LuSbI₆ in C2, no. 5, nanosheet, 3 layers | r²SCAN+D3(BJ) | ionization potential 6.32 eV